{"compound": "orthorhombic BaSrIn2P2", "space_group": "Imma", "method": "PBEsol", "average distance from Ba to its 5 nearest neighbors [Å]": 3.121}
{"compound": "orthorhombic BaSrZr2O6", "space_group": "Imm2", "method": "PBEsol", "average distance from Ba to its 5 nearest neighbors [Å]": 2.748}
{"compound": "triclinic BaSrAl4O8", "space_group": "P1", "method": "PBEsol", "average distance from Ba to its 5 nearest neighbors [Å]": 2.719}